Calculated properties

Within r2SCAN on an unrelaxed geometry taken from a crystal, gaseous Co(C13H24N2)(CH2SiMe3)2 (C13H24N2 has SMILES Cc1c(C)[n+](C(C)(C)C)[c-]n1C(C)(C)C, CH2SiMe3 has SMILES C[Si](C)(C)[CH2-]) (from the P21/c structure with 4 formula units per primitive unit cell) is found to have a S = 1/2 state energy relative to S = 3/2 of 55 kJ/mol and a S = 5/2 state energy relative to S = 3/2 of 364 kJ/mol.